Calculated properties

Q: What does BEEF-vdW give for tetragonal IrPt₁₂Ga₃ [#123] (remark: doubtful: a missing or small moment may come from starting with too little spin, or none)?
A: The net moment is 0.0 μB/atom.

Task: estimate the rev-vdW-DF2 result for triclinic ordered Zr₀.₅Ti₀.₅Te₃ [#2].
Answer: calculated band gap 0.0 eV

Task: estimate the DFT (r2SCAN) result for monoclinic Mn₃SO₈ [#3] (remark: not the ground state).
Answer: density of states within about 0.4 eV of the Fermi level 0.158 states/eV per atom, spin polarisation near the Fermi level 99.99 % and largest spin moment on one atom 3.761 μB

Q: What does hybrid DFT (HSE06) give for tetragonal WRh₃ [#139] (remark: without LO-TO splitting)?
A: The top optical phonon is 245 cm-1.